Calculated properties

| compound | symmetry | functional | formation energy [eV per atom] |
|---|---|---|---|
| Ba8Sr6Ir | R-3 | PET-OMAD-S (machine-learned potential) | -0.03 |